Simulation summary

| Formula | System | Method | Remark | Mean Born effective charge of Be along a [e] | Mean Born effective charge of Be along b [e] | Mean Born effective charge of Be along c [e] | Mean Born effective charge of Mg along a [e] | Mean Born effective charge of Mg along b [e] | Mean Born effective charge of Mg along c [e] |
|---|---|---|---|---|---|---|---|---|---|
| rock-salt MgO with 2 Be for Mg in 16 formula units | one quasi-random cell, (001) film at +2% biaxial strain, space group P1, pseudocubic axes a ≤ b | PBEsol on r2SCAN+rVV10 geometries | not checked against measurements | 1.88 | 1.91 | 1.92 | 1.98 | 1.98 | 1.96 |
| Be-substituted rocksalt MgO (2 Be_Mg per 16-f.u. cell) | one quasi-random cell, (001) film clamped to the lattice of VN, space group P1, pseudocubic axes a ≤ b | PBEsol on r2SCAN+rVV10 geometries | not checked against measurements | 1.98 | 2.05 | 1.93 | 1.95 | 1.95 | 1.97 |
| Be-substituted rocksalt MgO (4 Be_Mg per 16-f.u. cell) | one special quasirandom structure, (001) film biaxially strained by -1%, space group P1, pseudocubic a ≤ b | PBEsol on r2SCAN+rVV10 geometries | not checked against measurements | 1.88 | 1.89 | 1.82 | 1.96 | 1.97 | 1.99 |